DFT results

## MgZnSSe (Cc)
HSE06 results
remark: doubtful: it includes the strain energy of another functional's geometry
energy of mixing from Mg2SSe and Zn2SSe in the I-42d structure: 7.123 meV/atom